DFT results

1. C10H18 (P2_1/c, monoclinic), at 1.5 GPa: HSE06+D3 calculated E_g (direct) 7.789 eV
2. Ta2IrGe2 (P4/mbm, tetragonal): vdW-DF2 (remark: doubtful: it includes the strain energy of another functional's geometry) formation energy 0.21 eV/atom
3. Ca3CoO (Pm-3m, cubic), spins up-up-down: DFT-LDA calculated band gap 0.00 eV
4. Ta3Cr5 (Cmmm): r2SCAN meta-GGA electronic density of states near the Fermi level (within about 0.2 eV) 0.614 states/eV per atom
5. LiScPb2O6 (R3, rhombohedral): TASK calculated E_g (direct) 1.875 eV
6. Rh5Cu2 (Immm), +2.4% uniaxial strain along [001], other dimensions held: HSE12s calculated band gap 0.00 eV
7. Nb4Cu3Rh (Pmmm, orthorhombic): PET-OMat-S (machine-learned potential) atomic volume 15.4 Å^3/atom
8. AlNb2Mo (Immm): rMS-RPBEl formation energy -0.14 eV/atom
9. Ti4CuAl (P4/mmm, tetragonal): r2SCAN meta-GGA atomic volume 16.0 Å^3/atom
10. Mg2ZrTiN4 (P2/m): SevenNet-0 (machine-learned potential) formation energy -1.35 eV/atom
11. Zr4Ru2NiGa (R-3m), +0.8% uniaxial strain along [0001]: PET-MAD-S 1.6 (machine-learned potential) atomic volume 17.5 Å^3/atom
12. SnWO5 (C2), +3% uniaxial strain along [010]: evGW@r²SCAN calculated E_g (direct) 4.857 eV
13. PbZrPI (R3m): DFT (PBEsol) atomic volume 28.0 Å^3/atom
14. LiScO2 (R-3m, rhombohedral): mBJ CBM effective mass 1.74 m₀
15. C2H4O2SSe (Pc, monoclinic): r²SCAN+D3(BJ) calculated band gap 3.34 eV
16. CaCu2Sn2 (C2/m, monoclinic): SevenNet-0 (machine-learned potential) (remark: without LO-TO splitting) ω_max(Γ) 195 cm^-1
17. ordered Ba2Sn0.75Ge0.25P2 (P1, triclinic): DFT (PBEsol) CBM effective mass 0.45 m₀
18. PtCo3 (Imm2, orthorhombic): MS-B86bl (remark: doubtful: it includes the strain energy of another functional's geometry) formation energy -0.07 eV/atom
19. ZrGe2O6 (P-31m, trigonal): TPSS (remark: doubtful) CBM effective mass 0.83 m₀
20. MnNi4Au (P-1, triclinic): SevenNet-l3i5 (machine-learned potential) (remark: not the ground state) formation energy 0.04 eV/atom
21. In6AlSb7 (R3m, rhombohedral): SevenNet-0 (machine-learned potential) (remark: without LO-TO splitting) ω_max(Γ) 262 cm^-1
22. Ba2Ni4Sn3Bi (P-4m2, tetragonal): HSE06 hybrid DFT electronic density of states near the Fermi level (within about 0.2 eV) 0.403 states/eV per atom
23. BaAg2Ga (R-3m, rhombohedral): vdW-DF-C09 C13 28.76 GPa, C33 72.42 GPa, C44 14.80 GPa, Poisson's ratio (Hill) 0.316, longitudinal wave speed c_L in a polycrystal 3.375 km s⁻¹, transverse sound velocity v_t of the polycrystalline aggregate 1.750 km s⁻¹
24. ordered Hf0.5Ti0.5Si0.5Ge0.5 (P2_1/m, monoclinic): revTPSS (remark: doubtful: it includes the strain energy of another functional's geometry) formation energy -0.84 eV/atom